Simulation summary

| Crystal | Symmetry | System | Method | Remark | Computed band gap E$_{g}$ [eV] |
|---|---|---|---|---|---|
| Fe2Zn2OSe3 | C222 | on the lattice of Fe2Zn2OTe3 | PBEsol+DMFT | - | 0.00 |
| Cd$_{2}$SiTe$_{4}$ | I$\bar{4}$2m, no. 121 | on the lattice of Mg2SiTe4 | revM11 | - | 6.35 |
| RuTeF | P3m1, no. 156 | - | r2SCAN+rVV10 | - | 0.00 |
| CrFe2Pd2 | I4/mmm | at 4.5 GPa | optB88-vdW | doubtful | 0.00 |